Computed values

Formula  Space group  Theory  Density of states within about 0.2 eV of the Fermi energy [states/eV per atom]
Cu2SnS3  Imm2  DFT-LDA  0.068
monoclinic Ti2TaMoC4  P2/m, monoclinic  optB88-vdW  0.381